r²SCAN run on ScIn2Al2N5 [R3m, #160], R3m order with 10% unlike pairs finished: volume = 13 Å³/atom
PET-OMat-S (machine-learned potential) run on Fe4NiGa2 [R-3m, #166], +1.5% biaxial strain in the (0001) plane finished: volume = 12 Å³/atom